[HISS] orthorhombic NbCoP (Pnma), (010) facet, film thickness 7.1 Å (remark: doubtful: the gap is so narrow that the bands may be crossed or inverted): calculated lowest direct bandgap = 0.136 eV
[vdW-DF-cx] tetragonal RhPt2CuAl8 (P422), Ag_Pt (next to 8 Al and 2 Cu), 1 of 4 replaced: density of states within about 0.4 eV of the Fermi energy = 0.418 states/eV per atom
[r2SCAN meta-GGA] orthorhombic Pd4Au3 (Immm), (010) facet, film thickness 3.9 Å: density of states within about 0.2 eV of the Fermi energy = 0.963 states/eV per atom
[PET-OMat-S (machine-learned potential)] orthorhombic Cu2SnS2Se (Cmc2_1): incompressibility = 61 GPa
[PET-MAD-S 1.6 (machine-learned potential)] cubic MoPd12 (Im-3), Mo_Pd⁰, palladium-rich, 26 atoms/cell: formation energy E_f = 0.5 eV
[r2SCAN meta-GGA] tetragonal Ti5Co4Cu (P4/mmm), (110) facet, film thickness 8.3 Å (remark: doubtful): magnetization M = 0.1 μB per atom
[HSE06 hybrid DFT] triclinic Ge2SbSe3 (P-1), Va_Se⁰ (next to 3 Ge), 36-atom supercell, elemental reference states (remark: doubtful: it includes the strain energy of another functional's geometry): formation energy E_f = 1.4 eV
[r2SCAN meta-GGA] triclinic Y6GeP2Se3 (P-1), Va_P⁰, 36-atom supercell, elemental reference states: formation energy E_f = 4.5 eV
[rVV10] rhombohedral Te2As2Se (R-3m) (remark: doubtful: the gap is so narrow that the bands may be inverted): harmonic average of the effective mass of holes over crystal directions = 0.147 m₀
[r²SCAN+SOC] monoclinic Ta3NbV (C2/m), (100) facet, film thickness 19.8 Å: vacuum work function = 3.7 eV
[r2SCAN meta-GGA] monoclinic CdZn5Te6 (Cm): E_form = -0.6 eV/atom
[HISS] AgBSe2, sheet: ionization energy = 6.5 eV
[MACE-MPA-0 (machine-learned potential)] tetragonal Hf4RuCo (P4/mmm): V/N = 18 Å³ per atom
[TASK] tetragonal Zn4Te3Se (I4mm): average electron effective mass = 0.28 m₀
[r²SCAN+D3(BJ)-ATM] Ba2YTaO6 (I4/m), (100) surface, 8.9 Å film: ionization energy = 5.8 eV
[r2SCAN meta-GGA] tetragonal Fe2Co4CGe2 (I4/mmm), (101) facet, film thickness 8.3 Å: magnetization M = 0.9 μB per atom
[HSEsol] B3PAsSb (Cm), neutral P-on-As antisite, 36-atom cell: calculated largest gap near E_F = 1.227 eV, calculated energy gap between occupied and unoccupied states = 1.227 eV
[r2SCAN meta-GGA] triclinic CrPSe4 (P-1), Li_i⁰, 36-atom supercell, elemental reference states (remark: doubtful: it includes the strain energy of another functional's geometry): formation energy E_f = -1.2 eV
[GGA-PBEsol] hexagonal UHg2 (P6/mmm), (10-10) facet, film thickness 13.2 Å: density of states within about 0.2 eV of the Fermi energy = 1.852 states/eV per atom, electron spin polarization in an energy window around E_F = 58.05 %, maximum spin magnetic moment on a single atom = 2.704 μB
[HISS] tetragonal Ti2RuNiSb2 (I-42d), (110) facet, film thickness 6.3 Å: calculated VBM–CBM gap = 0.7 eV
[r2SCAN meta-GGA] double perovskite La2FeCoO6 (R-3), (11-20) facet, film thickness 5.4 Å: magnetization M = 0.7 μB per atom
[r2SCAN meta-GGA] trigonal La2PdAl6 (P-3m1), (10-10) facet, film thickness 15.7 Å: γ_surf = 0.9 J/m²
[BEEF-vdW] orthorhombic CdZnS2 (Pmc2_1), (010) facet, film thickness 20.6 Å: EA = 4.4 eV
[r²SCAN+SOC] tetragonal V4Mo5 (I4/mmm), (110) facet, film thickness 19.4 Å (remark: doubtful: it includes the strain energy of another functional's geometry): γ_surf = 2.8 J/m²
[r²SCAN+rVV10] NiNbO4 (C2/m), (001) surface, 12.2 Å film: γ_surf = 0.7 J/m²
[r2SCAN meta-GGA] trigonal Sc6PtTe2 (P31m), Va_Te⁰, 27-atom supercell, elemental reference states: formation energy E_f = 4.4 eV
[DFT-LDA] 2H-TaS2, Sn_S, x_Sn = 6.25% (remark: doubtful: the average over energy may be far from the value at the Fermi level itself, and can even change the other way): density of states within about 0.4 eV of the Fermi energy = 0.486 states/eV per atom
[GGA-PBEsol] Ga7AlP2As6 (R3m) (remark: doubtful: it relaxed to a cell whose proportions differ from the given one's by over 8%): calculated largest gap near E_F = 0.765 eV, calculated energy gap between occupied and unoccupied states = 0.765 eV
[SevenNet-l3i5 (machine-learned potential)] hexagonal MoNi3 (P6_3/mmc), (10-10) facet, film thickness 13.0 Å: γ_surf = 2.2 J/m²
[PET-OMat-S+D3(BJ) (machine-learned potential)] trigonal RhPCl2 (P3m1): incompressibility = 32 GPa
[r2SCAN meta-GGA] rhombohedral MgHf2C (R3m), (11-20) facet, film thickness 9.8 Å: vacuum work function = 3.3 eV
[r²SCAN+SOC] tetragonal Zr4AgZn (P4/mmm), (101) facet, film thickness 9.4 Å: γ_surf = 1.9 J/m²